At the DFT (PBEsol) level, CdZn2S3 in I-4m2 (biaxially strained by +1.5% in the (001) plane) shows a calculated minimum direct band gap of 1.567 eV.

At the r2SCAN meta-GGA level, Rb2AgRhF6 in Fm-3m shows an a-axis length of 8.677 angstrom, a crystallographic density D_x of 5.040 g cm⁻³, a ⟨d_NN⟩ of 2.244 angstrom and an average bond length from Rb to its 12 closest atoms of 3.073 angstrom.

According to HLE17, HOF in P212121 (at 4 GPa) has a calculated minimum direct band gap of 4.634 eV.

At the DFT-LDA level, Li2MoBr6 in R-3 (remark: doubtful: it includes the strain energy of another functional's geometry) shows an E_f of -1.26 eV atom⁻¹.

According to SevenNet-l3i5 (machine-learned potential), Ga2Al2N3P in P3m1 has an elastic stiffness coefficient c44 of 26.52 GPa, a Poisson's ratio (Voigt–Reuss–Hill average) of 0.358, a Vickers hardness (empirical model) of 5.923 GPa, an isotropic aggregate V_P of 6.381 km/s, a transverse sound velocity v_t of the polycrystalline aggregate of 3.003 km/s and a Θ_D (elastic) of 431.2 K.

At the PET-OMAD-S (machine-learned potential) level, Mg4Hg3O7 in I4/mmm shows an elastic stiffness coefficient c44 of 11.02 GPa, a Poisson's ratio (Voigt–Reuss–Hill average) of 0.395, an isotropic aggregate V_P of 4.260 km/s, a transverse sound velocity v_t of the polycrystalline aggregate of 1.778 km/s and a Θ_D (elastic) of 262.4 K.

At the HSE06 hybrid DFT level, MgAuZn in Pm (using the MgRhZn cell parameters) shows a calculated electronic band gap of 0.00 eV.

According to PET-OMAD-S (machine-learned potential), GaAlB3N5 in R3m (at 20 GPa) has a lowest q = 0 optical phonon frequency ν_opt (minus sign if imaginary) of 155.8 cm^-1.

At the DFT (PBEsol) level, Ga4AlAs2Sb3 in Cm (remark: doubtful: the gap is so narrow that the bands may be inverted) shows a m_e* of 0.02 m_0.

According to r2SCAN meta-GGA, TaNO in C2/m (+2.4% biaxial strain in the (100) plane) has a lowest q = 0 optical phonon frequency ν_opt (minus sign if imaginary) of 60.69 cm^-1, a relative permittivity ε_r (electronic contribution, averaged over directions) of 6.783 and a static refractive index n(0) averaged over directions of 2.604.

As measured, BaAl2S4 (cubic, Pa-3) has a band gap of 4.1 eV. At the DD-RSH-CAM level, BaAl2S4 in I422 shows a calculated electronic band gap of 5.68 eV.

At the vdW-DF3-opt1 level, V2Pb in I4/mmm shows a lowest q = 0 optical phonon frequency ν_opt (minus sign if imaginary) of 143.6 cm^-1.